Simulation summary

With PET-MAD-S 1.6 (machine-learned potential), we obtain for Al1 B3 Ga1 N5 (R3m) (pressurized to 5 GPa) a direction-averaged lattice contribution to the thermal conductivity at room temperature of 63.38 W m⁻¹ K⁻¹, a lattice thermal conductivity κ⊥ (normal to c) at room temperature of 80.98 W m⁻¹ K⁻¹ and a mean phonon thermal conductivity κph at room temperature, excluding phonon-isotope scattering of 68.03 W m⁻¹ K⁻¹.